Computed values

formula; space group; system; functional; remark; result
InBi2Te4; R-3m, No. 166; -; r2SCAN+D3(BJ); -; volume 33.2 Å³/atom
BeY3CrS7; P63, No. 173; Cu_i[0] defect, periodic cell with 24 atoms; r2SCAN; not the ground state; largest shift of a host atom 0.604 Å
CdI2-type titanium ditelluride; -; Ge_Ti defect, 11.1% Ge doping; r2SCAN-L; -; density of states within about 0.4 eV of the Fermi level 0.452 states/eV per atom
Y2CrMnO6 (010) surface; P21/c, No. 14; 5.6 Å thick layer; r2SCAN+rVV10; "not the ground state; doubtful: it includes the strain energy of another functional's geometry"; surface energy 1.61 J/m2
Pt2Cu; -; (0001) surface slab, thickness ~13 Å, Au replacing the outermost Pt atoms; MS0; -; density of states within about 0.2 eV of the Fermi level 0.608 states/eV per atom
YCo4Ga8; I4/mmm, No. 139; H_i[0] defect, periodic cell with 26 atoms; N12; -; density of states within about 0.4 eV of the Fermi level 0.631 states/eV per atom
Pt4PdZn5 (101) surface; P4/mmm, No. 123; 11.2 Å thick layer; PBEsol; -; density of states within about 0.2 eV of the Fermi level 0.293 states/eV per atom
MgAu8Ga2; C2/m; (100) surface, 14.2 Å film; HSE06; -; calculated band gap 0.00 eV